Task: estimate the DD-PBE0 on HSE06 geometries result for Y on Al's site next to interstitial N in wurtzite AlN (P63mc) (charge +1, spin 1, about C1 symmetry, nucleus: Al with 4 N at 1.81 to 1.86 Å, 1.81 Å from the atom with the most spin) (remark: the isotropic part lacks core polarization).
Answer: isotropic ²⁷Al HFCC 9.70 MHz and ²⁷Al anisotropic hyperfine constant b (A∥ = a + 2b) 3.99 MHz